First-principles data

1. Ag$_{3}$FO$_{4}$S (P$\bar{4}$3m, No. 215), (001) in-plane biaxial strain of -2.4%: GGA-PBEsol hole eff. mass (directional harmonic avg.) 1.344 m₀, strain energy E$_{s}$ 1.735 meV atom⁻¹, average in-plane normal stress (+ tensile, − compressive) -0.894 GPa
2. MnO$_{6}$RaTe (P312, No. 149), external pressure of 2 GPa: AK13 hole eff. mass (directional harmonic avg.) 2.880 m₀, maximum site-projected spin moment 2.927 μB
3. Pb$_{7}$S$_{6}$Se$_{2}$Sn (C2/m, No. 12): r²SCAN (remark: doubtful) hole eff. mass (directional harmonic avg.) 0.134 m₀
4. Ag$_{3}$CuS$_{2}$ (I4$_{1}$/a, No. 88), (001) in-plane biaxial strain of +1.6%: r²SCAN+D4 (remark: doubtful) hole eff. mass (directional harmonic avg.) 0.715 m₀
5. S$_{3}$Sr$_{2}$ (P$\bar{1}$, No. 2): r²SCAN (remark: doubtful) hole eff. mass (directional harmonic avg.) 1.096 m₀
6. La2WO6 (Pmn21), -2.25% biaxial strain in the (001) plane, other dimensions held: HISS (remark: doubtful) hole eff. mass (directional harmonic avg.) 2.288 m₀
7. Ag$_{3}$K$_{2}$LiO$_{8}$V$_{2}$ (P$\bar{4}$, No. 81), (001) in-plane biaxial strain of -2%: r²SCAN (remark: doubtful) hole eff. mass (directional harmonic avg.) 1.713 m₀
8. HgK$_{2}$Se$_{4}$Ti (I$\bar{4}$2m, No. 121): HLE16 hole eff. mass (directional harmonic avg.) 2.042 m₀
9. Ca$_{2}$O$_{3}$Zn (Immm, No. 71): TM (remark: doubtful) hole eff. mass (directional harmonic avg.) 1.422 m₀
10. CsTaI6 (C2/m): mBEEF (remark: doubtful) hole eff. mass (directional harmonic avg.) 1.229 m₀
11. BaC$_{2}$MgN$_{4}$ (R$\bar{3}$m, No. 166): HSE (remark: doubtful) hole eff. mass (directional harmonic avg.) 0.982 m₀
12. NbO$_{7}$Pb$_{2}$Ta (Amm2, No. 38): r²SCAN hole eff. mass (directional harmonic avg.) 2.969 m₀